Computed values

At the r²SCAN level, an additional He atom in a-Ti<sub>37</sub>Al<sub>27</sub>C<sub>36</sub> (in one cell, at the most stable site, with nearby atoms Al 1.98, C 2.38, Ti 3.09 Å away) (remark: a learned potential made the glass) shows an approximate partial volume of He of 5.7 Å³ and a max. host atom displacement (Al moves most) of 0.38 Å.